Within r2SCAN+rVV10, a surface Si atom (bonded to 3 Si, and to Cl of the adsorbate; 0.3 Å below the adsorbate-free surface's top heavy atom; one of 3 alike) beside reacted MoCl5 (split into Cl3Mo (on Si) and 2 × Cl (on Si)) on bare Si(100) in the p(2×2) buckled-dimer reconstruction (coverage 0.85 per nm²) (remark: other products may be lower) is found to have a smallest bond length d(Si–Si) of 2.36 Å, a length of the longest silicon–silicon bond of 2.42 Å and a Si–Cl(ads) bond length of 2.07 Å.